Computed values

HSE06 hybrid DFT gives a two-dimensional crystal of BC$_{17}$ (remark: doubtful) a largest spin moment on one atom of 0.000 μB.

rVV10 predicts that a two-dimensional crystal of MoW$_2$Nb$_2$S$_{10}$ (Cm) (2L) has a work function of 6.01 eV.

rVV10 gives the ferroelectric lithium tantalate (11-20) surface (R3c) (thickness t = 10.3 Å) (remark: doubtful: it includes the strain energy of another functional's geometry) a surface energy of 1.47 J/m2.

rev-vdW-DF2 gives a neutral vacant Ag site (VAg) (site 2 of 2) in Ag$_2$GeWSe$_6$ (R3) (30-atom cell, chemical potentials of the pure elements) (remark: doubtful: it includes the strain energy of another functional's geometry) a formation energy of 0.27 eV.

r2SCAN meta-GGA gives SnSiO4 (C2221) a mean electron effective mass of 0.54 m_e.

GGA-PBE gives the RuTiO$_4$ (010) surface (Cmmm) (thickness t = 10.0 Å) a work function of 5.68 eV.

GGA-PBE predicts that InGa2Al2Sb2As3 (Cm) has a formation energy of -0.27 eV/atom.

GGA-PBE predicts that Ag substituting for Mg (site 2 of 2) in Mg4ZnO5 (R-3m) (1 in 16) has a lattice constant a of 3.036 Å, a lattice constant c of 37.19 Å, a mean distance from the doped site to its 6 nearest neighbours of 2.268 Å and a change in volume per atom of 1.976 %.

GGA-PBEsol gives the SnPbSTe (11-20) surface (R3m) (thickness t = 8.6 Å) a surface energy of 0.30 J/m2.

GGA-PBE predicts that M'-type lutetium tantalate (remark: doubtful: it includes the strain energy of another functional's geometry) has a formation energy of -3.28 eV/atom.

LDA (VWN) predicts that nickel monoaluminide (R-3m) has a density of states within about 0.2 eV of the Fermi level of 0.388 states/eV per atom and a mean Fermi velocity of 6.496 10⁵ m/s.

GGA-PBE gives As incorporated on the Se sublattice (AsSe) (site 1 of 4) in Ga$_2$Se$_2$S (P1) (doped with 25% arsenic) a calculated widest gap near the Fermi level of 0.857 eV and a calculated gap between filled and empty levels of 0.000 eV.